Simulation summary

## dolomite-type MgSn(BO3)2
PBE0 results
theoretical energy band gap: 6.7 eV

## Li2Zn(CO3)2 (P-1)
r2SCAN meta-GGA results
atomic volume: 9 Å^3/atom

## Cs2RbP7 (Cm)
r2SCAN+rVV10 results
volumetric mass density: 2.84 g/cc
E_coh per atom: 3.21 eV atom⁻¹

## BiFeO3 (P2_13)
r2SCAN+U results
modulus of rigidity (G): 46 GPa
modulus of elasticity in tension: 120 GPa